DFT results

MgZnSb4 (space group P41) was studied in DFT-r2SCAN, where its net magnetic moment μ equals 0.0 μ_B/atom. triclinic MgTe8 (space group P1) was studied in r²SCAN+rVV10, where its net magnetic moment μ equals 0.0 μ_B/atom. Within r²SCAN+rVV10, tetragonal MgZnBe2S4 (space group I-4) is found to have a net magnetic moment μ of 0.0 μ_B/atom. Within DFT-r2SCAN, monoclinic actinium oxide (Ac2O3) (space group C2/m) is found to have a net magnetic moment μ of 0.0 μ_B/atom. monoclinic oxygen monofluoride (OF) (space group C2) was studied in r²SCAN+rVV10, where its net magnetic moment μ equals 0.0 μ_B/atom. orthorhombic Ti2TaB4 (space group Imm2) was studied in DFT-r2SCAN, where its net magnetic moment μ equals 0.0 μ_B/atom. TlBF4 (space group Pnma) was studied in r²SCAN+rVV10, where its net magnetic moment μ equals 0.0 μ_B/atom. Within r²SCAN+rVV10, trigonal GaAsSe (space group P-3m1) is found to have a net magnetic moment μ of 0.0 μ_B/atom. Within DFT-r2SCAN, monoclinic Bi8WMo2TeO24 (space group P21) is found to have a net magnetic moment μ of 0.0 μ_B/atom.